First-principles data

Compound  Symmetry  System  Theory  Remark  Result
bare tungsten(110)  -  reaction [C2H5O]* + Ru(EtCp)2 → EtCp* + [C2H5O]Ru(EtCp) (Ru(EtCp)2 = bis(ethylcyclopentadienyl)ruthenium) at a full inhibitor layer of ethanol (bound by EtOH → C2H5O* + ½ H2; 6.7 per nm²), less one molecule per cell,, 1.48 nm² supercell, gas pressure 10 Pa  transition-state theory on rev-vdW-DF2//r2SCAN+rVV10  not checked against measurements; an inhibitor lifts off the surface, over an unknown barrier; from a constrained structure, not a true saddle; includes a rearrangement of the surface; the final products' energy is unknown; the reference layer relaxed to a lower form; the top may be a constrained point on the way into the layer; with estimated vibrations  log₁₀ of the net reaction rate per surface site (s⁻¹) at 150 °C, side reactions ignored -31.3; log₁₀ of the net reaction rate per surface site (s⁻¹) at 250 °C, side reactions ignored -25.7; log₁₀ of the net reaction rate per surface site (s⁻¹) at 350 °C, side reactions ignored -21.8
MoH2(EtCp) adsorbed on Mo(110)  -  -  rev-vdW-DF2  -  d$_{min}$(Mo_ads-Mo_surf) 2.49 Å; d$_{min}$(H–Mo), adsorbate H to surface Mo 1.97 Å; maximum C–C bond distance in the adsorbate 1.53 Å; d$_{max}$(Mo-C) within the adsorbate 2.42 Å; Mo-H bond length of the adsorbed species 1.90 Å
β-Si$_3$N$_4$  P6$_3$/m, no. 176  $\mathrm{P_{Si}}$–$\mathrm{P_{Si}}$, charge -1, spin 1/2, about C1 symmetry, nucleus: P with 4 N at 1.54 to 1.70 Å, part of the defect, 4.57 Å from the atom with the most spin  r2SCAN on HSE06 geometries  this charge is never the stable one  Voronoi atomic spin population ρ 0.000 electrons
3C-SiC  -  $\mathrm{Ta_{Si}}$ defect, 1×10²⁰ cm⁻³ of defects in the +1 charge state, neglecting phonon-carrier scattering  PBEsol (partly with r2SCAN force constants) + T-matrix and Boltzmann transport  the same calculation in r2SCAN missed its lab check on dopants that give free carriers; from a small supercell, whose images affect the defect strongly  LTC at room temperature with the defect modelled solely by its mass difference ΔM 166 W/mK
dication [Al(C$_2$H$_3$O$_2$)(H$_2$O)$_5$]²⁺ in water  -  octahedral, singlet, ligand bound by 1 carboxyl O; ligand, in any protonation state: acetate  B3LYP-D4/C-PCM with no outer waters  -  bond length r(Al–O) to the ligand's carboxyl group 1.843 Å; d$_{min}$(Al–OH2) 1.891 Å; longest Al–OH2 bond length 1.938 Å
dried amorphous SiO2, with strained, exposed Si and 1.4 free OH per nm²  -  F atom (bonded to B; one of 3 alike) of intact adsorbed BF3, coverage 0.69 per nm²  HSE06 ΔSCF on r2SCAN+rVV10 geometries  its lab check passed, but had no case like this; one small patch, and a learned potential made the glass; the surface is metastable, as it has a lower form; at best metastable, as a reacted form is lower  E$_B$(F 1s) (adsorbate-free surface E$_{vac}$ = 0, calibrated to one experimental line) 691.25 eV
hydroxylated monoclinic ZrO2(-111), with 4.5 bridging OH per nm²  -  (dimethylamino)trimethylsilane adsorbed, 1.33 nm² cell, gas at 10 Pa  transition-state theory on HSE06-D3(BJ)//r2SCAN+rVV10  not checked against measurements; includes a rearrangement of the surface  log10 of the fractional coverage of physisorbed or chemisorbed intact molecules in equilibrium with the gas at 250 °C, not counting reactions -3.3
P-4m2 Si$_3$Ge doped with 1.5×10²¹ cm⁻³ Ga (4.17% of the Si sites)  -  ordered alloy, periodic array of neutral dopants, site beside 2 Si and 2 Ge, at the undoped r2SCAN lattice, site symmetry mm2, no spin-orbit coupling  TASK on r2SCAN geometries  not checked against measurements; another form is close in energy, and other methods may prefer it  ratio of free-hole concentration to dopant concentration 1
the reaction PO* → O* + P* on Ru(0001)  -  -  harmonic transition-state theory on optB88-vdW//rev-vdW-DF2  the same calculation in rev-vdW-DF2 missed its lab check on barriers  log10 of the rate constant of the forward reaction in s⁻¹ at 200 °C 4.7; log10 of the rate constant of the forward reaction in s⁻¹ at 300 °C 6.1; log10 of the rate constant of the forward reaction in s⁻¹ at 400 °C 7.0; log10(k$_{rev}$/s⁻¹) at 300 °C, per site at unit coverages -0.3
F segregated at the Σ5 (210)[001] symmetric tilt grain boundary in fcc Ir  -  solute concentration at the boundary of 1 atom/0.83 nm²  PBEsol  only its sign in r2SCAN was checked against measurements; a lower, rearranged form isn't counted; the fracture surfaces are metastable  change in ideal work of separation per segregant atom, Rice-Wang thermodynamic model, segregant remaining at its as-fractured site (negative if embrittling) -2.43 eV
extra C atom at an interstitial site inside free-standing monolayer InSe  -  -  dielectric-dependent range-separated hybrid r2SCAN  the defect holds the carrier little better than the perfect sheet does; such values missed their lab check  (+2/+1) thermodynamic transition level above the valence band edge -0.21 eV; (+2/+1) thermodynamic transition level below the conduction band edge 3.39 eV; (+2/+1) charge transition level relative to the vacuum level -7.15 eV
an isolated pair of neutral V and Au atoms  -  lowest electronic state found, relative to the separate atoms  scalar-relativistic CCSD(T)  not checked against measurements  two-body interaction energy at 0.8 Å separation 420.7 eV; two-body interaction energy at 0.9 Å separation 252.5 eV; two-body interaction energy at 1 Å separation 155.6 eV; two-body interaction energy at 1.1 Å separation 97.27 eV; two-body interaction energy at 1.2 Å separation 61.33 eV; two-body interaction energy at 1.3 Å separation 38.82 eV
CH$_3$CH$_2$CH$_3$(ads) on Si-terminated WSi$_2$(112), tetragonal phase  -  -  detailed balance with unit sticking on rev-vdW-DF2  this method missed its lab check on binding energies  log10 of the thermal desorption rate constant k$_{des}$ in s⁻¹ at 200 °C 12.0; log10 of the thermal desorption rate constant k$_{des}$ in s⁻¹ at 300 °C 12.4; log10 of the thermal desorption rate constant k$_{des}$ in s⁻¹ at 400 °C 12.7
anatase (TiO$_2$)  -  $\mathrm{Ru_{Ti}}$ defect  r2SCAN with HSE06 band edges  a charge may not be stable; a further charge may be stable  lowest stable charge state -2 e
the gas-phase dissociative electron attachment e⁻ + CClBr3 → CBr3 + Cl⁻  -  -  CCSD(T)//ωB97X-D3(BJ)  not checked against measurements  thermochemical threshold E$_{th}$(0 K) -0.63 eV
rutile TiO2 with 2 Al for Ti and 1 O vacancy in 16 formula units  -  lowest arrangement found, (110) film clamped to the lattice of MoO2, space group P1, the ideal rutile cell's axes a ≤ b  LDA  not checked against measurements; the rutile cell can't hold a distortion that may lower it; functionals disagree on whether it's polar; for one orientation of the dopants; undoped rutile TiO2 comes out much too soft; includes local shifts around the defects  average Ti polar off-centering along a 0.031 Å; b component of the average Ti polar displacement 0.035 Å; avg. Ti polar shift ∥ c 0.012 Å
rutile TiO2 with 1 Mg for Ti and 1 O vacancy in 8 formula units  -  lowest arrangement found, (001) film at -2% biaxial strain, space group Cm, the ideal rutile cell's axes a ≤ b, single domain at 0 K and fixed strain  LDA  the same calculation in r2SCAN+rVV10 missed its lab check; the cell is polar, so this may be a frozen ferroelectric's response; undoped rutile TiO2 comes out much too soft  orientationally averaged static dielectric constant 65.7; static relative permittivity along the film normal 74.7; static dielectric tensor component ε$_{aa}$ 61.3; static ε$_r$ along b 61.3; static dielectric constant along c 74.7
SiHClBr⁻ + H dissociation channel of electron attachment to an isolated SiH$_2$ClBr molecule  -  -  r2SCAN-D4//ωB97X-D3(BJ)  not checked against measurements  thermochemical threshold E$_{th}$(0 K) 1.38 eV
amorphous In-Ga-Zn oxide (In:Ga:Zn = 4:2:3)  -  In atom (bonded to 4 O; 3.34 Å from the defect) at an O vacancy (charge +2; the missing O was bonded to 2 In and 2 Zn; nearest metals Zn at 2.3 Å, In at 2.5 Å, Zn at 2.6 Å, In at 3.1 Å and In at 3.3 Å)  r²SCAN  not checked against measurements; a learned potential made the glass; without the cell's charged background, about 0.2 eV higher per unit of positive charge; with the core hole its sign may differ  initial-state In 1s binding energy relative to the average for indium in the defect-free film -0.20 eV; initial-state In 1s core-level binding energy shift relative to the same atom in the defect-free structure 0.07 eV
a-In–Ga–Zn–O with cation ratio In:Ga:Zn = 1:1:4  -  Zn atom (with a share of the trapped electrons; neighbours O at 1.96, 2.00 and 2.08 Å; nearest metal Zn at 2.58 Å; 5.12 Å from the defect) at interstitial H (charge -1; as a hydroxyl; nearest metals Zn at 2.5 Å, In at 2.5 Å, Zn at 2.6 Å, Zn at 2.6 Å and In at 2.7 Å)  LAK on r2SCAN geometries  such values missed their lab check; a learned potential made the glass; it may ionize in a larger cell; metals trap two of the electrons, and in HSE06 such forms are almost never as stable as charge +1; includes a lasting rearrangement of the glass  C_Q (e²qQ/h) of ⁶⁷Zn 22.0 MHz; EFG asymmetry parameter η 0.77
adlayer of acac on Ni-terminated δ-Ni2Si(100) (axes b < a < c)  -  1.05 nm² cell, acac: acetylacetonate  rev-vdW-DF2  not checked against measurements; a forced packing, past saturation  adlayer energy of formation normalized per adsorbate, 4.8 adsorbates per nm², reference gases CH$_4$, H$_2$O and H$_2$ 5.19 eV
Al1 Cu1 Y1  P$\bar{6}$2m, no. 189  geometry optimized at the r²SCAN level  PBEsol  -  (ρ₀λ)_a, constant mean free path 16.8 ×10⁻¹⁶ Ω m²; (ρ₀λ)_c, constant mean free path 11.6 ×10⁻¹⁶ Ω m²; resistivity × mean free path (constant MFP, based on direction-averaged conductivity) 14.6 ×10⁻¹⁶ Ω m²
amorphous In-Zn oxide (In:Zn = 1:3)  -  Zn atom (bonded to 4 O; 2.63 Å from the defect) at an O vacancy (charge 0; the missing O was bonded to 2 In and 2 Zn; nearest metals In at 1.7 Å, Zn at 2.3 Å, In at 2.5 Å, Zn at 2.6 Å and Zn at 3.1 Å)  r²SCAN  not checked against measurements; a learned potential made the glass; it may ionize in a larger cell; includes a lasting rearrangement of the glass; with the core hole its sign may differ  initial-state Zn 1s binding energy relative to the average for zinc in the defect-free film -0.18 eV; initial-state Zn 1s core-level binding energy shift relative to the same atom in the defect-free structure 0.07 eV
a-In–Ga–Zn–O with cation ratio In:Ga:Zn = 2:1:3  -  Ga atom (bonded to 4 O; 3.68 Å from the defect) at interstitial H (charge -1; as a hydroxyl; nearest metals Zn at 2.4 Å, Zn at 2.6 Å, In at 2.7 Å, In at 2.7 Å and Zn at 2.8 Å)  r²SCAN  such values missed their lab check; a learned potential made the glass; it may ionize in a larger cell; metals trap two of the electrons, and in HSE06 such forms are almost never as stable as charge +1; includes a lasting rearrangement of the glass  quadrupole interaction constant C_Q of the ⁷¹Ga nucleus 20.5 MHz; EFG asymmetry parameter η 0.26
reduced-density amorphous InGaZnO$_4$ (ρ = 4.75 g cm⁻³)  -  O atom (bonded to 1 Ga and 2 Zn; 2.62 Å from the defect) at interstitial H (charge -1; as H on metal; nearest metals Zn at 1.6 Å, In at 2.1 Å, Zn at 2.1 Å, Ga at 3.0 Å and In at 3.2 Å)  r²SCAN  not checked against measurements; a learned potential made the glass; usually not the lowest form at this charge; without the cell's charged background, about 0.2 eV higher per unit of positive charge; with the core hole its sign may differ  initial-state O 1s binding energy relative to the average for oxygen in the defect-free film -0.11 eV; initial-state O 1s core-level binding energy shift relative to the same atom in the defect-free structure -0.24 eV
K in place of Pb at the 180° domain wall on (100) in tetragonal PbTiO3  -  with a and b clamped to SrTiO3, charge -1, defect at (0, 0, 0) of the non-polar parent's cell, one defect per 65 Å² of wall, wall moving held flat  LDA on r2SCAN+rVV10 geometries  not checked against measurements; uncorrected for its images' field, which can attract the wall; may not be converged with the cell's length  ΔE‡ of the domain-wall step through the defect, easier direction 0.273 eV; energy barrier for the DW to step through the point defect, hard direction of motion 0.417 eV; overall energy barrier for the domain wall to pass the defect, easier direction 0.531 eV; highest overall energy barrier for domain-wall motion past the defect in the harder direction 0.532 eV
aqueous cleavage of the Si-H bond of Si(OSiH3)(SiH3)2-H (a cluster model of silicon's native oxide) by water  -  pure water, 3 explicit water molecules added, via the associative pathway  ωB97M-V/SMD//B3LYP-D4  this method missed its lab check  ΔG‡(25 °C, largest rise from reactants or any earlier minimum) 93.9 kJ mol⁻¹; decadic logarithm of the Eyring–Polanyi rate per bond in s⁻¹ at 25 °C in neat water -3.7
wurtzite AlN  P63mc  Ni on Al's site, net spin 2 μB at charge -1 and 1 μB at charge -2  DD-r2SCAN  -  ΔQ (-1/-2) 1.16 amu^½ Å; largest shift in atomic position between the relaxed -1 and -2 charge states 0.13 Å
gaseous diethyl sulfide (Et2S)  -  S atom (bonded to 2 C), molecule in vacuo  r2SCAN on r2SCAN+rVV10 geometries  -  Bader charge on S in the ground state -0.04 e; q$_{Bader}$(S) with the core hole (hole charge included) 0.03 e
HfO2/SiO2 on Si(001) (model 2)  -  mean line of the regular Hf atoms inside the amorphous HfO2 in a stack  r2SCAN ΔSCF on HSE06 geometries  one small model of the interface  difference of the Hf 4f binding energy from that of gaseous HfF4 (the solid's counted from the valence band maximum of Si, and the gas's from the vacuum level) -8.24 eV
iridium atom replacing tungsten in a free-standing 2H-WSe$_2$ monolayer  -  -  dielectric-dependent range-separated hybrid r2SCAN  -  stable defect charge q (E$_F$ = midgap) 0.00 e; maximum stable defect charge q$_{max}$ 1 e; most negative stable charge state -1 e
noncentrosymmetric orthorhombic Pca2₁ polymorph of HfO$_2$  -  epitaxially strained to the (101) plane of the polar phase at +1% biaxial strain, in its own lowest-energy orientation  r2SCAN+rVV10  -  Bader charge of Hf (average) 2.73 e; Bader charge of O (average) -1.37 e